Simulation summary

At the MS2 level, cubic GeS$_2$ in Pa$\bar{3}$, #205 (remark: doubtful: it includes the strain energy of another functional's geometry) shows a total energy with respect to the I$\bar{4}$2d structure of 422.1 meV per atom.
At the rev-vdW-DF2 level, orthorhombic CuInTe$_2$ in Pmn2$_1$, #31 (remark: doubtful: it includes the strain energy of another functional's geometry) shows a total energy with respect to the I$\bar{4}$2d structure of 38.94 meV per atom.
At the r2SCAN level, orthorhombic BeZnS$_2$ in Pmc2$_1$, #26 shows a total energy with respect to the I$\bar{4}$2d structure of 13.11 meV per atom.
At the LDA level, trigonal CuInSe$_2$ in P3m1, #156 (remark: doubtful: it includes the strain energy of another functional's geometry) shows a total energy with respect to the I$\bar{4}$2d structure of 64.67 meV per atom.
At the LDA level, tetragonal AgInTe$_2$ in P$\bar{4}$m2, #115 shows a total energy with respect to the I$\bar{4}$2d structure of 9.74 meV per atom.
According to PBEsol, trigonal AgAlS$_2$ in P3m1, #156 has a total energy with respect to the I$\bar{4}$2d structure of 26.94 meV per atom.
According to r²SCAN+D3(BJ), SiSe2 in I4/mcm has a total energy with respect to the I$\bar{4}$2d structure of 26.27 meV per atom.